DFT results

SrPaMoO6 [P-31c, trigonal]; r2SCAN; magnetisation 0.084 T
KNiCoCl6 [P312, trigonal]; r2SCAN+U+rVV10; magnetisation 0.11 T
Pu4Cl5F4 [I4/m, tetragonal]; r2SCAN; magnetisation 1.05 T; spin polarisation at Fermi level 100 %
La3N2Se [Cmcm]; r2SCAN; magnetisation 0.076 T; spin polarisation at Fermi level 49 %
Ba6Sr8Ir [R-3]; r2SCAN; magnetisation 0.008 T; spin polarisation at Fermi level 6 %
MnNiPdPt [Pmmm, orthorhombic]; r2SCAN; magnetisation 1.14 T; spin polarisation at Fermi level -33 %
Ca2BeMnO5 [Cmc21]; r2SCAN+U; magnetisation 0.37 T
Ruddlesden–Popper Na2Eu2Ti3O10; r2SCAN; magnetisation 0.68 T; spin polarisation at Fermi level 100 %
Eu2Pt2O7 [Fd-3m, cubic]; r2SCAN; magnetisation 1.02 T; spin polarisation at Fermi level 91 %
cobalt(II) phosphide (Co3P2) [P-4m2, tetragonal]; r2SCAN; magnetisation 0.045 T; spin polarisation at Fermi level -10 %
Na3CoCr3Se8 [R-3m, rhombohedral]; r2SCAN; magnetisation 0.30 T; spin polarisation at Fermi level 43 %
Sc6NiIn2 [P-62m, hexagonal]; r2SCAN; magnetisation 0.19 T; spin polarisation at Fermi level 69 %